{"compound": "clean (001) surface of silicon with 2×1 periodicity", "system": "reaction AsH2C(CH3)3(g) → AsHC(CH3)3* + H* (dissociative adsorption; AsHC(CH3)3 goes to the Si atom and H to the Ge atom) at neighbouring atoms of two dimers in one row (bare Si and bare Ge), A = 2.36 nm² per surface cell", "method": "rev-vdW-DF2//r2SCAN+rVV10", "remark": "not checked against measurements", "binding energy before reaction (negative if bound) [eV]": -1.27}
{"compound": "GaAs(100)-(2×2), ending in As dimers with one H each", "system": "etch step *AsH + HBr(g) → Br (on 2 Ga) + *AsH-H (HBr splitting its H-Br bond), 1.28 nm² cell", "method": "rev-vdW-DF2//r2SCAN+rVV10", "remark": "not checked against measurements", "initial-state adsorption energy E_ads (negative values indicate binding) [eV]": -0.32, "reaction energy relative to the separated reactants [eV]": -0.86}